- Pd3NiGa4 (R3), Au substituting for Ni, 1 in 4: r²SCAN cell parameter a 6.903 Å, c 8.388 Å, average distance from the impurity site to the 13 nearest atoms 2.846 Å, per-atom volume change ΔV/V_0 1.792 %
- C2CrMo3N2 (No. 156), (11-20) surface plane, 5.6 Å film: r²SCAN magnetic moment 0.24 μB per atom
- Sc5Sn3 (P63/mcm), neutral Sn vacancy, 32-atom cell, Sn-rich: PET-MAD-S 1.6 (machine-learned potential) ΔE_f 3.25 eV
- Ag2Pd5Zr (No. 139), (100) surface plane, 8.1 Å film: HSE12 (remark: doubtful: it includes the strain energy of another functional's geometry) surface energy per unit area 1.44 J m-2
- SnSi2 (P2/m), neutral H interstitial, 24-atom cell, Si-rich: vdW-DF3-opt1 (remark: doubtful: it includes the strain energy of another functional's geometry) ΔE_f 0.95 eV
- SSc4 (No. 166), (10-11) surface plane, 5.8 Å film: GGA-PBEsol (remark: doubtful: the cells may differ in a second way, such as a distortion that only some of them made, so their differences needn't come from the stated change) workfunction 3.44 eV
- Ir4Ni (No. 166): HSE (remark: doubtful: it includes the strain energy of another functional's geometry) enthalpy of formation 0.05 eV/atom
- Al6IrLa (No. 123), substitutional Ba impurity at the La site, 1 in 4: HSE substitution energy 1.29 eV
- Ga4PAs2Bi (P-4m2): PET-MAD-S 1.6 (machine-learned potential) volume per atom 24.2 A^3/atom
- 2H-niobium disulfide, substitutional Rh impurity at the Nb site, 1 in 8: HSE06+D3(BJ) (remark: doubtful: it includes the strain energy of another functional's geometry) substitution energy 1.31 eV
- AuY2 (No. 62), substitutional Cd impurity at the Au site, 1 in 8: HSE12 electronic DOS in a window of about ±0.4 eV centered on the Fermi energy 0.552 states/eV per atom
- AuSbSr2 (No. 225), (110) surface plane, 8.2 Å film: HISS+SOC calculated bandgap energy 0.33 eV
- AgBaGaMg (No. 160), (11-20) surface plane, 7.0 Å film: GGA-PBEsol mean nearest-neighbor separation 2.876 Å, film thickness (nucleus to nucleus) 4.843 Å, shortest interatomic distance 2.680 Å
- BaIrIn2 (Cmcm): LDA electronic DOS in a window of about ±0.2 eV centered on the Fermi energy 0.524 states/eV per atom
- Pd3Au3Ag (P63/m), neutral Au-on-Pd antisite, 28-atom cell, from the pure elements: HSE (remark: doubtful: it includes the strain energy of another functional's geometry) ΔE_f -0.01 eV
- Rb6BiAsS8 (P-43m): revTPSS volume per atom 33.4 A^3/atom